Computed values

Ru(101̄1) slab with adsorbed cyclo[C(C(CH)(CH₃))CHCHC(CH₂)CHCH] by rev-vdW-DF2 (remark: this method missed its lab check) -> formation energy ΔEf with respect to gaseous CH₄ and H₂ 6.35 eV
low-density non-crystalline InGaZnO₄ (mass density 4.75 g/cm³), O atom (bonded to 2 In and 1 Ga; 3.64 Å from the defect) at an O vacancy (charge +2; the missing O was bonded to 1 In and 1 Ga; nearest metals In at 2.4 Å, Ga at 2.5 Å, In at 3.0 Å, Ga at 3.3 Å and Zn at 3.3 Å) by r²SCAN (remark: not checked against measurements; a learned potential made the glass; includes a lasting rearrangement of the glass; without the cell's charged background, about 0.2 eV higher per unit of positive charge; with the core hole its sign may differ) -> initial-state ΔBE(O 1s) vs. the O mean in the defect-free film 0.43 eV, initial-state O 1s core-level binding energy shift relative to the same atom in the defect-free structure 0.78 eV
surface reaction *HBr → *Br + *H on the Mo(110) surface already carrying 3.6 bromine atoms per nm², slab area 1.12 × 10⁻¹⁴ cm² per cell by r²SCAN+rVV10//rev-vdW-DF2 (remark: not checked against measurements) -> reaction energy relative to isolated adsorbed species, without coadsorbate interactions -2.54 eV
adsorbate-free amorphous Al₂O₃, reaction aniline → NHPh* + H* (by N-H scission), 1.11 nm² of surface per supercell by r²SCAN+rVV10 (remark: one patch of a glass that a learned potential made) -> bond distance of the new H-O bond in the final state 0.96 angstrom, bond distance of the new N-Al bond in the final state 1.83 angstrom
Ta–O bond scission in TaO(OH)₂-OTaO(OH)₂, a molecular model of Ta₂O₅, via acidic hydrolysis with H₃O⁺ in water, 1 further explicit water, etchant at 1 mol/L, hydrolysis by ωB97M-V/SMD//B3LYP-D4 (remark: this method missed its lab check; the change with temperature is unreliable; rough, as its top isn't a saddle; the metal has fewer neighbors than in many solids, so may react far more easily than its film; the metal may hold too few waters; with so few waters the separated reactants lie too high, so the etchant seems too reactive; ωB97M-V's barriers on metals are below measured ones; forms with a further bridge, which can be much lower, were left out) -> maximum Gibbs energy rise from the reactants or any minimum to a later transition state at 80 °C 59.7 kJ mol⁻¹, log10 of the pseudo-first-order Eyring rate constant per bond in s⁻¹ at 80 °C and 1 mol/L etchant 4.0, maximum Gibbs energy rise from the reactants or any minimum to a later transition state at 160 °C 62.0 kJ mol⁻¹, log10 of the pseudo-first-order Eyring rate constant per bond in s⁻¹ at 160 °C and 1 mol/L etchant 5.5
fluorinated monoclinic ZrO2(-111), with 18.0 F per nm², etch step *ZrF4 + HCl(g) → *ZrF4-Cl + H (on 1 O) (HCl splitting its H-Cl bond), at a site with one Zr that starts bonded to O at 1.97, O at 1.99, O at 2.24, F at 2.02, F at 2.07, F at 2.16 and F at 2.36 Å, 1.33 nm² cell by r²SCAN+rVV10 (remark: the saddle may be that of another motion; the surface is metastable, as it has a lower form; charges from the smooth valence density) -> total QTAIM charge of the gas-derived atoms at the transition state 0.14 e
solid C15H30N3O6Sb (SMILES CCN(CC)C(=O)[O][Sb]([O]C(=O)N(CC)CC)[O]C(=O)N(CC)CC), 2 formula units per primitive cell of the R3̄ molecular crystal by rev-vdW-DF2 (remark: this method missed its lab check on differences between like compounds; this functional's sublimation energies depend on the pseudopotentials) -> electronic sublimation energy (no vibrational corrections) 183.8 kJ mol⁻¹, sublimation enthalpy at 298 K from the static energy with a −2RT correction 178.8 kJ mol⁻¹, negative of the intermolecular lattice energy 190.0 kJ mol⁻¹, negative of the monomer deformation energy in the crystal (−E_def) -6.2 kJ mol⁻¹
Si-Cl cleavage in Si(SiH₃)₃-Cl by F⁻ (halogen-etched Si cluster model, aqueous), 3 extra explicit H2O, [etchant] = 1 M, associative pathway by PBE0-D3(BJ)/SMD//B3LYP-D4 (remark: this method missed its lab check; the change with temperature is unreliable; rough, as its top isn't a saddle) -> log10 of the pseudo-first-order Eyring rate constant per bond in s⁻¹ at 80 °C and 1 mol/L etchant 5.7
gas-phase reaction ZrEt(NMe2)3 → ZrH(NMe2)3 + C2H4 by CCSD(T)//PBE0-D3(BJ) (remark: not checked against measurements) -> enthalpy of reaction at 298 K 110.4 kJ mol⁻¹
gas-phase bond fission of SnBrI yielding SnI + Br by ωB97M-V//ωB97X-D3(BJ) (remark: not checked against measurements) -> dissociation energy at 0 K 3.18 eV
OH-terminated amorphous SiO₂ (4.1 OH nm⁻²), triethylaluminium adsorbed on a full inhibitor layer of (dimethylamino)trimethylsilane (bound by SiMe3(NMe2) + H* → SiC3H9* + C2H7N; 2.8 per nm²), less one molecule per cell,, 1.45 nm² of surface per supercell by r²SCAN+rVV10 (remark: one patch of a glass that a learned potential made; the slab has a lower form) -> shortest distance from the molecule's Al to the surface's O 2.05 angstrom, precursor Al height above the top non-hydrogen atom of the undisturbed layer -0.2 angstrom, net charge of the adsorbed molecule by Bader charge analysis 0.03 e
amorphous Ga₂O₃, O atom (bonded to 3 Ga; 2.73 Å from the defect) at an O vacancy (charge +2; the missing O was bonded to 3 Ga; nearest metals Ga at 1.9 Å, Ga at 2.0 Å, Ga at 2.1 Å, Ga at 2.7 Å and Ga at 2.9 Å) by HSE06 on r²SCAN geometries (remark: such values missed their lab check; a learned potential made the glass) -> ¹⁷O C_Q 6.85 MHz
cyclic fragment cyclo[C(CH₂CH₃)CH₂CH₂CH₂CH] on the Si-terminated IrSi(011) slab (cell axes b < a < c) by rev-vdW-DF2 -> shortest interfacial C–Si bond, adsorbate C to surface Si 1.94 angstrom, longest C-C bond length in the adsorbate 1.59 angstrom
Al (Fm3̄m), pair of substitutional manganese (replacing aluminum) and interstitial nitrogen atoms, 108-site supercell, pair separation 4.33 Å, 1 common host neighbor, N coordinated by 4 Al by r²SCAN -> atomic magnetic moment of manganese 3.27 μB, atomic magnetic moment of nitrogen 0.00 μB
tBuNHNH2 adsorbed on bare Cu(111), molecularly adsorbed at 1.14 per nm² by r²SCAN+rVV10 -> closest bonding distance of adsorbate N to surface Cu 2.11 angstrom, largest C-N bond length change upon adsorption 0.023 angstrom, largest change in d(N–N) from the free to the adsorbed molecule 0.017 angstrom, largest change in d(C–C) from the free to the adsorbed molecule -0.010 angstrom
the gas-phase dissociative ionization e⁻ + AsMe2Ph → AsMe2 + Ph⁺ + 2 e⁻ by ωB97M-V//ωB97X-D3(BJ) (remark: not checked against measurements) -> 0 K thermochemical limit for the reaction 11.30 eV
amorphous In-Ga-Zn-O (In:Ga:Zn = 4:2:3), In atom (neighbours O at 2.06, 2.12, 2.15, 2.18 and 2.57 Å; nearest metal Ga at 3.08 Å; 2.17 Å from the defect) at an O vacancy (charge +1; the missing O was bonded to 3 In; nearest metals In at 1.9 Å, In at 2.2 Å, In at 2.3 Å, Ga at 3.0 Å and Zn at 3.1 Å) by LAK on r²SCAN geometries (remark: a learned potential made the glass; it may ionize in a larger cell; this form is never the stable one in HSE06) -> s contribution to the local spin moment in the PAW sphere 0.020 electrons, spin-up minus spin-down p occupancy of the atom's PAW sphere 0.016 electrons, d component of the site-projected spin magnetisation (PAW sphere) 0.005 electrons
gas-phase reaction GaMe2(NHEt) → GaHMe2 + HN=CHMe by ωB97M(2)//PBE0-D3(BJ) (remark: not checked against measurements) -> enthalpy of reaction at 298 K 141.1 kJ mol⁻¹
process C₂F₃Cl(g) + e⁻ → CFClCF(g) + F⁺(g) + 2e⁻, parent molecule: chlorotrifluoroethylene by ωB97M-V//ωB97X-D3(BJ) -> 0 K thermochemical limit for the reaction 22.92 eV
perovskite SrTiO3 with 3 Ba for Sr in 4 formula units, lowest arrangement found, (001) film at -1% biaxial strain, space group Pm, pseudocubic axes a ≤ b by r²SCAN+rVV10 (remark: not checked against measurements; functionals give different space groups; for one orientation of the dopants) -> unit-cell dimension a 3.938 angstrom, lattice parameter b 3.938 angstrom, lattice parameter c 4.035 angstrom, V/f.u. 62.59 Å3, avg. ∠M–X–M (X = anion linking MX₆ octahedra) 173.7 deg, max. cell-angle deviation from 90° 0.1 deg
OSG (SiCOH) with two methyl groups per three Si atoms (modeled as Si₂₇C₁₈O₄₅H₅₄), one Ar atom, deepest energy well in a single cell, centered 2.81 Å from the closest atom of the undisturbed matrix, with a closest contact of 2.90 Å between Ar and H by r²SCAN on r²SCAN+rVV10 geometries (remark: not checked against measurements; the glass is a bond-switching model) -> E(host + dissolved gas) − E(host) − E(free gas) -0.03 eV
gas-phase reaction Pd(MeCp)(allyl) → Pd(allyl) + MeCp by ωB97M(2)//PBE0-D3(BJ) (remark: not checked against measurements) -> bond dissociation enthalpy, ΔH_298 340.7 kJ mol⁻¹
the reaction Nb(CH3)3Cl2(g) + 19/2 SiHCl3(g) → NbSi2(s) + 3 SiCl3CH3(g) + 9/2 SiCl4(g) + 3 H2(g) + 7/2 HCl(g) by optB88-vdW//rev-vdW-DF2 (remark: this method missed its lab check, putting depositions too far uphill) -> ΔE_rxn (electronic) -0.94 eV, thermodynamic driving force as ΔG of reaction at 200 °C, each gas at 1 bar -2.29 eV, thermodynamic driving force as ΔG of reaction at 300 °C, each gas at 1 bar -2.55 eV, thermodynamic driving force as ΔG of reaction at 400 °C, each gas at 1 bar -2.81 eV
charge-compensated La/Sc co-doped polar orthorhombic HfO₂ (Pca2_1) with La on 3.12% and Sc on 3.12% of cation sites and vacancies on 1.56% of O sites, stress-free cell, one SQS of composition Hf₃₀LaScO₆₃, uniform +P to -P reversal, polar ↔ spacer layers by r²SCAN+rVV10 (remark: another path to the same state is lower) -> saddle-point volume per cation site 35.45 Å3, theoretical energy gap (at the transition state) 4.07 eV